Computed values

| Formula | Space group | Case | Theory | Remark | Result |
|---|---|---|---|---|---|
| CaFH3K2 | Immm | under biaxial strain of -1% in the (001) plane | HSE06+BSE | - | binding energy of the lowest Q = 0 exciton 1.146 eV; E_opt (first bright exciton) 3.369 eV; BSE refractive index at 589 nm 1.879 |
| MgPb2S3 | Immm | - | r2SCAN meta-GGA | - | enthalpy of formation -0.94 eV atom⁻¹ |
| AgCsS | P63/mmc | - | vdW-DF3-opt2 | - | lowest q = 0 optical phonon frequency ν_opt (minus sign if imaginary) 49.08 1/cm |
| InHfF5 | Imm2 | - | HSE06 hybrid DFT | - | calculated minimum direct band gap 4.737 eV |
| BiCu2LiS4 | I-42m | under biaxial strain of +1.5% in the (001) plane | DFT (PBEsol) | - | DOS within ~0.2 eV of EF 0.454 states/eV per atom; strain energy per atom 1.310 meV per atom; mean in-plane stress σ∥ (positive = tensile) 0.699 GPa |
| Br3Cl2In2Tl3 | Cm | under biaxial strain of +2.4% in the (001) plane | DFT (PBEsol) | without LO-TO splitting | ω_max(Γ) 123 1/cm |
| SrMgPCl | P3m1 | - | DFT (PBEsol) | - | lowest q = 0 optical phonon frequency ν_opt (minus sign if imaginary) 124.2 1/cm; mean high-frequency relative permittivity 5.252; average lattice thermal conductivity at 300 K 5.215 W/m-K; in-plane (⊥ c) lattice thermal conductivity at 300 K 6.071 W/m-K; c-axis phonon thermal conductivity κph at T = 300 K 3.503 W/m-K; mean phonon thermal conductivity κph at 300 K, excluding phonon-isotope scattering 5.278 W/m-K |
| CuHg2AlS4 | I-42m | - | PET-OMat-S+D3(BJ) (machine-learned potential) | - | lowest q = 0 optical phonon frequency ν_opt (minus sign if imaginary) 39.65 1/cm |
| CrLa2MoO8 | C2 | +2% uniaxial deformation along [001] | TM | - | calculated Eg 0.15 eV |
| F5N2P | P1 | at 1.5 GPa | SevenNet-l3i5+D3(BJ) (machine-learned potential) | doubtful: it relaxed to a cell whose proportions differ from the given one's by over 8% | mean atomic volume 15.5 Å3/atom |
| Ta3Ti2 | I4/mmm | - | PET-OMat-S (machine-learned potential) | doubtful: it relaxed to a cell whose proportions differ from the given one's by over 8% | arithmetic mean of the Voigt and Reuss shear moduli 32.72 GPa; Hill-averaged Young's modulus 91.05 GPa; second-order elastic constant C11 171.0 GPa; second-order elastic constant C12 119.4 GPa; second-order elastic constant C13 125.5 GPa; second-order elastic constant C33 177.2 GPa |
| Al2InIr2NiTi3 | Amm2 | - | HSE06 hybrid DFT | - | enthalpy of formation -0.83 eV atom⁻¹ |